Crystal & Functional & Remark & Result \\
\hline
P-4m2 InGaAs2(001) [zincblende (100)] on F-43m CuI(100), fit 2 & r2SCAN+rVV10 with HSE06 band edges & not checked against measurements & valence offset (film less substrate) -0.08 eV; conduction offset (film less substrate) -2.08 eV \\
PtO2(100) [Pnnm]/SrMg2Bi2(10-11) [P-3m1] heterojunction & r2SCAN+rVV10 with HSE06 band edges & - & valence offset (film less substrate) -1.04 eV; conduction offset (film less substrate) 0.51 eV \\
Pm-3m SrMnO3(110) on F-43m AlSb(110) & r2SCAN+rVV10 with HSE06 band edges & - & valence offset (film less substrate) -1.56 eV; conduction offset (film less substrate) -1.16 eV \\
PbSe(100) [Fm-3m]/CuPN2(101) [I-42d] heterojunction & r2SCAN+rVV10 with HSE06 band edges & - & valence offset (film less substrate) 1.49 eV \\
InGaSb2(112) [P-4m2] [zincblende (110)]/Tl2O(0001) [R-3m] heterojunction & r2SCAN+rVV10 with HSE06 band edges & - & valence offset (film less substrate) 0.79 eV; conduction offset (film less substrate) -0.06 eV \\
CuBSe2(110) [I-42d]/AgYTe2(100) [P-421m] heterojunction & r2SCAN+rVV10 with HSE06 band edges & - & valence offset (film less substrate) 0.13 eV; conduction offset (film less substrate) 1.03 eV \\
Cu2CdSiS4(010) [Pmn21]/KrF2(101) [I4/mmm] heterojunction & r2SCAN+rVV10 with HSE06 band edges & - & valence offset (film less substrate) 2.40 eV; conduction offset (film less substrate) 0.11 eV \\
P63/mmc InSe(0001) on P63/mmc MnTe(0001) & r2SCAN+rVV10 with HSE06 band edges & - & valence offset (film less substrate) -0.15 eV; conduction offset (film less substrate) -0.10 eV \\
Sr2Ge(001) [Pnma]/SeO2(100) [P42/mbc] heterojunction & r2SCAN+rVV10 with HSE06 band edges & - & valence offset (film less substrate) 3.64 eV; conduction offset (film less substrate) -0.59 eV \\
HfO2(10-1) [P21/c]/BaMg2P2(10-11) [P-3m1] heterojunction & r2SCAN+rVV10 with HSE06 band edges & - & valence offset (film less substrate) -2.92 eV; conduction offset (film less substrate) 0.99 eV \\
CuInS2(101) [I-42d]/BaO(100) [Fm-3m] heterojunction & r2SCAN+rVV10 with HSE06 band edges & - & valence offset (film less substrate) -0.24 eV; conduction offset (film less substrate) -2.28 eV \\
InGaP2(001) [P-4m2] [zincblende (100)]/ZnSiAs2(100) [I-42d] heterojunction, coincidence cell 4 & r2SCAN+rVV10 with dielectric-dependent hybrid r2SCAN band edges & not checked against measurements & valence offset (film less substrate) -0.27 eV; conduction offset (film less substrate) -0.15 eV \\
SrO2(001) [I4/mmm]/SrTiO3(100) [Pm-3m] heterojunction & r2SCAN+rVV10 with HSE06 band edges & - & valence offset (film less substrate) 0.70 eV; conduction offset (film less substrate) 2.07 eV \\
Ta3N5(110) [Cmcm]/InGa3N4(010) [Cm] [wurtzite (11-20)] heterojunction & r2SCAN+rVV10 with HSE06 band edges & - & valence offset (film less substrate) -0.24 eV; conduction offset (film less substrate) -0.19 eV \\
Ba3V2O8(01-12) [R-3m]/GaN(110) [F-43m] heterojunction & r2SCAN+rVV10 with HSE06 band edges & - & valence offset (film less substrate) -2.50 eV; conduction offset (film less substrate) -0.16 eV \\
AlInN2(100) [Pmc21] [wurtzite (11-20)]/Cu3TaTe4(110) [P-43m] heterojunction & r2SCAN+rVV10 with HSE06 band edges & - & valence offset (film less substrate) -1.11 eV; conduction offset (film less substrate) -0.23 eV \\